DFT results

## SeTi2 in P63/mmc
optB86b-vdW results
remark: doubtful: it includes the strain energy of another functional's geometry
ΔHf: -0.75 eV per atom

## As2CuGa3Se2 in P-4m2
OFR2 results
ΔHf: -0.44 eV per atom

## HfPd4TiZr6 in I4mm
TM results
ΔHf: -0.45 eV per atom

## Mo2S3Se3Ti in P3m1
r2SCAN+rVV10 results
ΔHf: -0.90 eV per atom

## AgGaMgSSe2 in P1
hybrid DFT (HSE06) results
ΔHf: -0.87 eV per atom

## BaCaGeBi in Pmmm
DFT (r2SCAN) results
ΔHf: -0.61 eV per atom

## ordered W0.5Mo0.5Ge2 in C2/m
DFT (PBEsol) results
ΔHf: -0.14 eV per atom

## InZrTe in P4/nmm
DFT (PBEsol) results
ΔHf: -0.33 eV per atom

## RhTeY in F-43m
PET-OMAD-S (machine-learned potential) results
ΔHf: -1.12 eV per atom

## Cu2Ge2LaMg in P-3m1
SevenNet-l3i5 (machine-learned potential) results
ΔHf: -0.49 eV per atom

## Zr3Co6Al2In in Immm
DFT (PBEsol) results
ΔHf: -0.46 eV per atom

## CdHg5S4Se2 in P1
BEEF-vdW results
ΔHf: -0.16 eV per atom